r2SCAN+D3(BJ) gives a nanosheet of ZrSe2Br2 (P-1) (2-layer slab) an E_vac − E_CBM of 4.42 eV. PBEsol+DMFT predicts that RbTlLiMnH6 (P3m1) has a largest local d moment surviving at long times in the paramagnet of 2.232 μB and a maximum instantaneous local moment of a d shell of 2.530 μB. r2SCAN meta-GGA gives a Pt atom occupying a Fe lattice site (Pt_Fe) in CsCl-type FeAl (x_Pt = 12.5%) (remark: doubtful: the cells may be in different spin or electronic states, so their differences needn't come from the stated change) a lattice parameter along the a axis of 2.937 Å, a mean dopant-site bond length (CN = 8) of 2.610 Å and a per-atom volume change ΔV/V_0 of 9.470 %. N12 predicts that the (100) surface of Tl2HSBr (P2_1/m) (12.0 Å thick film) has an ionization potential of 4.76 eV. r2SCAN meta-GGA predicts that a Ge atom occupying a Ti lattice site (Ge_Ti) in Cr3Si-type Ti3Pt (on 1 of 24 sublattice sites) has a lattice parameter along the a axis of 5.018 Å, a mean dopant-site bond length (CN = 14) of 2.921 Å and a per-atom volume change ΔV/V_0 of -0.279 %. DFT (PBEsol) gives the (101) surface of Nb2Co (I4/mcm) (3.8 Å thick film) a computed electronic band gap of 0.00 eV. r2SCAN meta-GGA gives the (100) surface of LaPtAuSi2 (P4/nmm) (10.8 Å thick film) a N(E) within ~0.2 eV of E_F of 0.465 states/eV per atom. AM05 predicts that ordered NpAs0.25P0.75 (Im-3m) (remark: doubtful: it includes the strain energy of another functional's geometry) has a ΔH_mix relative to NpAs (Pm-3m) and NpP (Pm-3m) of 14.27 meV per atom. HSE06 hybrid DFT gives WHfTeS3 (Cm) (remark: doubtful: it includes the strain energy of another functional's geometry) a heat of formation of -0.84 eV per atom. HISS predicts that an Ag atom occupying an Au lattice site (Ag_Au) (site 1 of 3) in Sr2MgAu4Ge3 (P-4m2) (on 1 of 16 sublattice sites) has a N(E) within ~0.4 eV of E_F of 0.310 states/eV per atom. DFT (PBEsol) predicts that NiGa2Al (P2_1/m) has a N(E) within ~0.4 eV of E_F of 0.272 states/eV per atom. DFT-LDA predicts that an As atom occupying a S lattice site (As_S) (next to 2 In, 3 Na and 1 Tl) in Na2TlInS4 (P2/m) (on 1 of 16 sublattice sites) (remark: doubtful: it includes the strain energy of another functional's geometry) has an energy of substitution of 2.47 eV. r2SCAN+SOC predicts that a B atom occupying a C lattice site (B_C) (next to 3 Hf and 3 Ti) in Hf3TiC2S2 (P3m1) (on 1 of 8 sublattice sites) has a N(E) within ~0.4 eV of E_F of 0.222 states/eV per atom. HSE06 hybrid DFT predicts that a P atom occupying a S lattice site (P_S) in CdZn3S2Se2 (P-4m2) (on 1 of 8 sublattice sites) has an energy of substitution of 2.69 eV. HISS gives HfZr2Co3 (P-3m1) (remark: doubtful) a net spin moment of 0.48 Bohr magnetons per atom. r2SCAN meta-GGA predicts that the (0001) surface of Au6GeBi2 (P-3m1) (12.3 Å film) (remark: doubtful: it includes the strain energy of another functional's geometry) has a specific surface energy of 0.61 J m⁻². MACE-MPA-0 (machine-learned potential) gives Cd substituting for Cr in CrN (I4/mmm) (1 in 16) an energy of substitution of 2.72 eV. DFT (PBEsol) predicts that the (001) surface of Sc5Co2 (C2/c) (15.8 Å film) has a specific surface energy of 1.52 J m⁻². DFT (PBEsol) predicts that the (11-20) surface of MgYCuP2 (P3m1) (8.0 Å thick film) has a computed electronic band gap of 0.63 eV. r2SCAN+SOC predicts that the (100) surface of BaPdGe3 (I4mm) (6.8 Å thick film) has a workfunction of 3.61 eV. HSE06 hybrid DFT gives a slab model of the (0001) surface of Zr2CuZn6 (slab thickness of about 11 Å, surface indexed in the ordered cell) a workfunction of 4.39 eV. DFT (PBEsol) predicts that O substituting for N (next to 3 Nb and 3 Ta) in HfTaNb4N6 (P-6m2) (1 in 24) has a N(E) within ~0.4 eV of E_F of 0.214 states/eV per atom. r2SCAN meta-GGA predicts that Mg2CdSc3Ta3 (Fmm2) (remark: doubtful: it includes the strain energy of another functional's geometry) has a ΔH_mix relative to MgScTa (I4mm) and CdScTa (I4mm) of -13.93 meV per atom. WC gives the (10-10) surface of Sr3PdSn3Bi2 (P-62m) (14.1 Å thick film) (remark: doubtful) a workfunction of 2.63 eV. r2SCAN meta-GGA gives Mn substituting for Au (next to 9 Au and 3 Sn) in Au5Sn (R32) (1 in 20) an energy of substitution of -0.58 eV. DFT-LDA predicts that a N atom occupying an O lattice site (N_O) (site 6 of 6) in Sr2H3B5O11 (C2) (on 1 of 22 sublattice sites) has a M_tot per cell of 1 μB and a maximum local spin moment of 0.631 μB. DFT (PBEsol) predicts that a K atom occupying a Ba lattice site (K_Ba) (8-fold site) in Ba3Mn2S6 (Fmmm) (on 1 of 9 sublattice sites) has a lattice parameter along the a axis of 6.497 Å, a lattice parameter b of 6.491 Å, a c-axis lattice parameter of 25.01 Å, a mean dopant-site bond length (CN = 8) of 3.171 Å and a per-atom volume change ΔV/V_0 of -0.556 %. DFT-LDA gives a P atom occupying a N lattice site (P_N) in MgZr3N (Pm-3m) (on 1 of 8 sublattice sites) a N(E) within ~0.4 eV of E_F of 0.616 states/eV per atom. DFT-LDA predicts that the (100) surface of PuPt2Si2 (P4/nmm) (4.2 Å thick film) (remark: not the ground state; doubtful: it includes the strain energy of another functional's geometry) has a specific surface energy of 1.65 J m⁻². HSE12s predicts that the (110) surface of TiRh5Ga4 (P4/mmm) (6.2 Å thick film) (remark: doubtful: it includes the strain energy of another functional's geometry) has a specific surface energy of 1.71 J m⁻². vdW-DF2 predicts that neutral Sb on the In site (Sb_In) (next to 4 Sb) in In2Al2AsSb3 (P3m1) (supercell of 32 atoms) has a computed gap between the highest occupied and lowest unoccupied levels of 0.000 eV. HSE06 hybrid DFT gives a neutral vacancy on the S sublattice (V_S) in NaZnSO4F (C2/c) (supercell of 32 atoms) a computed widest DOS gap near the Fermi level E_F of 2.972 eV, a computed gap between the highest occupied and lowest unoccupied levels of 2.972 eV, a M_tot per cell of 6 μB and a maximum local spin moment of 1.506 μB.